First-principles data

Within r2SCAN+rVV10, MgIn2Se4 (I-4) is found to have a volume of 28.1 Å³/atom.
Within DFT (PBE), strontium gold germanide (SrAuGe) (Imm2) is found to have a density of 8.25 g/cm^3, an E_hull (compound itself excluded from the hull) of -34 meV per atom, an energy of cohesion of 3.49 eV/atom and an electronic density of states at the Fermi level N(EF) of 0.36 per eV per atom.